Task: estimate the r2SCAN+rVV10//rev-vdW-DF2 result for Ti3P in P42/n (remark: not checked against measurements).
Answer: formation energy per atom (from solid Ti and black phosphorus) -0.96 eV atom⁻¹

Q: What does r2SCAN give for an In atom (bonded to 5 O; 3.47 Å from the defect) at an O vacancy (charge +2; the missing O was bonded to 2 In, 1 Ga and 1 Zn; nearest metals Zn at 2.0 Å, Ga at 2.4 Å, In at 2.4 Å, In at 2.4 Å and Zn at 3.2 Å) in amorphous In-Ga-Zn-O (In:Ga:Zn = 2:1:2) (remark: not checked against measurements; a learned potential made the glass; includes a lasting rearrangement of the glass; without the cell's charged background, about 0.2 eV higher per unit of positive charge; with the core hole its sign may differ)?
A: The In 1s XPS binding energy shift (initial-state approximation) referenced to the mean of all In sites in the defect-free film is 0.30 eV and the change in the atom's initial-state In 1s binding energy on introducing the defect is 0.32 eV.

Q: What does rev-vdW-DF2//r2SCAN+rVV10 give for the reaction Sc* + NH3(g) → Sc(NH3)* at a top Sc atom (originally bonded to 5 F) on ScF3(100) at its fivefold site (1.62 nm² cell) (remark: not checked against measurements)?
A: The reaction energy of the ligand uptake step is -1.66 eV.

Q: What does LDA give for tetragonal (P42/nmc) ZrO2 with In on 3.12% of the cation sites and Nb on 3.12% of the cation sites (stress-free, one quasi-random Zr30InNbO64 cell) (remark: not checked against measurements)?
A: The min(apc, bpc, cpc) is 5.032 Å, the intermediate pseudo-cubic cell parameter is 5.033 Å and the largest pseudocubic lattice parameter is 5.120 Å.